## a-In–Ga–Zn–O with cation ratio In:Ga:Zn = 2:1:1, Ga atom (bonded to 4 O; 2.80 Å from the defect) at an O vacancy holding two H (charge +2; as one H on metal and a hydroxyl; the missing O was bonded to 2 Ga and 1 Zn; nearest metals Ga at 1.8 Å, Ga at 1.9 Å, Zn at 2.1 Å, Ga at 2.5 Å and Ga at 3.7 Å)
LAK on r2SCAN geometries results
remark: such values missed their lab check; a learned potential made the glass
quadrupole interaction constant C_Q of the ⁷¹Ga nucleus: 21.2 MHz

## Ni(111) with adsorbed CH2C(O)CHCO
rev-vdW-DF2 results
closest C(ads)–Ni(surf) contact: 1.92 Å
closest O(ads)–Ni(surf) contact: 1.97 Å
longest carbon-hydrogen bond length in the adsorbate: 1.11 Å
longest carbon-carbon bond length in the adsorbate: 1.47 Å
longest carbon-oxygen bond length in the adsorbate: 1.35 Å

## e + WCl4(NH2) → NH2 + WCl4+ + 2e (dissociative ionization, gas phase)
PBE0-D3(BJ)//ωB97X-D3(BJ) results
remark: not checked against measurements
thermodynamic threshold energy at 0 K: 11.18 eV

## F⁻-induced Si–H bond scission in the SiGe model cluster Si(GeH3)(SiH3)2–H in water, microsolvated by 3 extra waters, 1 mol/L etchant, associative route
LC-ωPBE-D3(BJ)/SMD//B3LYP-D4 results
remark: this method missed its lab check; the change with temperature is unreliable
log10 k (Eyring, per bond, k in s⁻¹, 80 °C, 1 M etchant): -8.9

## gas-phase dissociative attachment (e + TiCl(OH)2 → OH⁻ + TiCl(OH))
ωB97M-V//ωB97X-D3(BJ) results
remark: not checked against measurements
thermodynamic threshold energy at 0 K: 3.28 eV

## hydroxylated monoclinic HfO2(-111), with 2.3 terminal OH and 2.3 bridging OH per nm², band of the O-H stretch of hydrogen-bonded OH bonded to two Hf (the higher in wavenumber of 2 such; one mode per cell) at the reacting site after the step O-H* + HfI4 → O-HfI3* + HI, 1.3 nm² cell
r2SCAN+rVV10 results
remark: not checked against measurements; the product may have lower forms
IR intensity per cell from the dynamic dipole normal to the surface: 12 km/mol

## elementary step CH3CHC(O)CHCCHCHCH* + * → CH3CHC(O)CHCCHCHC* + H* on Ru(0001)
harmonic transition-state theory on optB88-vdW//rev-vdW-DF2 results
remark: the same calculation in rev-vdW-DF2 missed its lab check on barriers
log10 of the forward rate coefficient in s⁻¹ at 200 °C: 10.8
log10 of the forward rate coefficient in s⁻¹ at 300 °C: 11.2
log10 of the forward rate coefficient in s⁻¹ at 400 °C: 11.6
300 °C reverse rate constant per site at unit coverages, log10(k/s⁻¹): 8.0

## 3C-SiC in F-43m, Si-on-C antisite (Si_{C}), lowest formation energy configuration for each q
r2SCAN meta-GGA results
remark: not checked against measurements
V_rel (q = 0): 15.8 Å³
formation energy sensitivity to equibiaxial tensile strain in the (001) plane for the defect with charge 0, ∂E_form/∂ε: -302 meV/%
strain derivative of the defect formation energy under uniaxial tension along [110], charge state 0: -160 meV/%

## MFM capacitor at 0 V (ferroelectric: Pca21 Hf0.5Zr0.5O2 (111), both electrodes: Rh (111)), idealized single-domain stack with sharp interfaces, ordered alloy film of 8 cation planes, its in-plane lattice imposed on cubic close-packed Rh, polarization taken as the change from cubic fluorite
r2SCAN+rVV10 results
remark: the same calculation in HSE06 missed its lab check
electron Schottky barrier height with polarization pointing away from the interface: 2.07 eV
n-type SBH (polarization into the interface): 2.18 eV
hole SBH at the interface on the tail side of the polarization vector: 2.53 eV
p-type SBH (polarization into the interface): 2.41 eV

## amorphous ternary oxide containing indium and gallium in a mole ratio of 1 to 2, O atom (bonded to 3 Ga; 2.29 Å from the defect) at an O vacancy holding two H (charge +2; as one H on metal and a hydroxyl; the missing O was bonded to 4 Ga; nearest metals Ga at 1.8 Å, Ga at 2.0 Å, Ga at 2.2 Å, Ga at 2.2 Å and Ga at 3.3 Å)
HSE06 on r2SCAN geometries results
remark: such values missed their lab check; a learned potential made the glass
C_Q (e²qQ/h) of ¹⁷O: 5.33 MHz

## gaseous CrO2(NH2)2, name: diamidodioxochromium
ωB97M-V//ωB97X-D3(BJ) results
remark: a structure keeps a stray imaginary mode; spin-contaminated
N 2p contribution to the orbital from which the electron is removed in vertical ionisation: 95 %
O 2p contribution to the orbital from which the electron is removed in vertical ionisation: 4 %
root-mean-square orbital radius r_rms of the electron removed by vertical ionization: 1.8 Å

## Cl⁻ formation from gaseous HfCl4(AsH3) by electron-induced ion-pair dissociation, leaving HfCl3(AsH3)⁺
ωB97M-V//ωB97X-D3(BJ) results
remark: not checked against measurements
thermodynamic threshold energy at 0 K: 7.67 eV

## elementary step SiI2N(CH3)2* + * → SiIN(CH3)2* + I* on C54-TiSi2(111) with Si termination
optB88-vdW//rev-vdW-DF2 results
remark: the same calculation in rev-vdW-DF2 missed its lab check
forward barrier E_a,fwd, referenced to the adsorbed reactant: 0.27 eV

## H-passivated Si(001)-(2×1) with −1.5% biaxial in-plane strain, reaction SiH4(g) + H* → SiH3* + H2(g) (exchange with a surface group; the molecule's Si atom gives one of its own H atoms to the leaving group, and takes the surface's) at a surface Si atom, 2.29 nm² supercell
transition-state theory on ωB97M-V//r2SCAN+rVV10 results
remark: not checked against measurements
log10 of the rate in s⁻¹ per unoccupied site for gas-phase reactant at 1 Torr crossing the barrier at 400 °C: -11.9
log10 of the rate in s⁻¹ per unoccupied site for gas-phase reactant at 1 Torr crossing the barrier at 600 °C: -7.8
log10 of the rate in s⁻¹ per unoccupied site for gas-phase reactant at 1 Torr crossing the barrier at 800 °C: -5.2
log10 of the rate in s⁻¹ per unoccupied site for gas-phase reactant at 1 Torr crossing the barrier at 1000 °C: -3.4
log10 of the surface reaction rate constant in s⁻¹, starting from the adsorbed state, at 400 °C: -4.7

## freestanding (0001)-oriented film of wurtzite ZnO (P63mc, 4 cation layers thick), 2×2 in-plane cell, positive termination decorated with F⁻ and negative termination with H⁺, 2 of each per 36 Å²
r2SCAN+rVV10 results
remark: not checked against measurements; rough, as the bare film leaves this phase
HF adsorption energy per pair of charges placed on the faces, relative to the clean slab (negative if exothermic): -2.156 eV

## diamond (C), substitutional Ga atom (Ga_{C})
DD-RSH-CAM results
remark: this method missed its lab check
highest stable charge state: 1 e
q_min (lowest stable charge state): -1 e

## gas-phase dissociation InMe(OtBu)⁻ → In(OtBu)⁻ + CH3
ωB97M-V//ωB97X-D3(BJ) results
remark: not checked against measurements
fragmentation energy at 0 K: 2.31 eV

## SiO2 in P3_121, alpha-quartz form, pure shear stress on (10-11) along [-12-10], cell otherwise relaxed
HSE06 on r2SCAN geometries results
remark: the indices depend on the axes' setting, which may be turned 180° about c from the usual one; on a coarse k-mesh that may miss the band edges
band gap at the r2SCAN maximum stress: 5.85 eV

## reactant complex of the gas-phase reaction Al(CH3CH(CH3)O)(CH3)2 + cyclo[NHSiH2NHSiH2] → Al(NHSiH2NHSiH2CH3)(CH3CH(CH3)O)(CH3), singlet; second reactant: a molecular model of a silazane ring of two Si; surface modeled: silicon nitride
r2SCAN-D4//ωB97X-D3(BJ) results
remark: not checked against measurements; a structure keeps a stray imaginary mode
ΔH(298 K) relative to separated reactants: -93.2 kJ/mol

## reaction AlCl3(PH3)(g) + e⁻ → AlCl2(PH3)⁺(g) + Cl(g) + 2e⁻
r2SCAN-D4//ωB97X-D3(BJ) results
remark: not checked against measurements
thermodynamic threshold energy at 0 K: 11.48 eV

## amorphous ternary oxide containing indium and gallium in a mole ratio of 3 to 1, O atom (bonded to 2 In and 1 Ga; 3.12 Å from the defect) at interstitial H (charge +1; as a hydroxyl; nearest metals In at 2.8 Å, Ga at 2.9 Å, In at 2.9 Å, In at 3.1 Å and In at 3.1 Å)
HSE06 on r2SCAN geometries results
remark: such values missed their lab check; a learned potential made the glass; includes a lasting rearrangement of the glass; the sign means little, as η is near 1
C_Q (e²qQ/h) of ¹⁷O: 4.97 MHz

## InGaZnO4 in P2/m, missing Ga atom (V_{Ga}), no cation disorder, net spin moment per supercell 1 μB in charge state 0 and 0 μB in charge state -1
HISS results
remark: one charge is never the lowest (negative U); the same atoms are lower as another defect
mass-weighted displacement ΔQ between charge states 0 and -1: 3.42 amu^½ Å
largest atomic displacement between the 0 and -1 charge states: 0.26 Å

## clean molybdenum (110) surface, ordered monolayer of the carboxylic acid C3H6O2 (R-COOH → RCOO* + ½ H2, R = ethyl), Γ = 4.09 molecules nm⁻², 2/cell
r2SCAN+rVV10 on rev-vdW-DF2 geometries results
remark: not checked against measurements; a carboxylate has bent over, and binds through its carbon too
reaction energy per molecule relative to the uncoated surface and gas-phase molecules (negative = favorable): -2.51 eV

## N dangling bond (backed by two Si and one Ga) near the interface of Si3N4 on the polar faces of GaN, 1.1 Å into the amorphous Si3N4 from interface 1, the Ga face, (0001), of GaN against Si3N4, total charge 0, reaction: N• + H2 → N-H + H
HSE06 hybrid DFT results
remark: one path at one site in one model; the released atom ends up bonded, not free; an end point may not be fully relaxed; not checked against measurements
initial-state energy on the reaction path, measured from the bare neutral dangling bond and isolated H2: 1.86 eV
reaction energy referenced to isolated reactants, with the products fully separated: 0.34 eV